First-principles data

Calculations on Ca3Cu2O4Cl2 (space group I4/mmm) with DFT (r2SCAN) yield a V/N of 14.4 Å³/atom.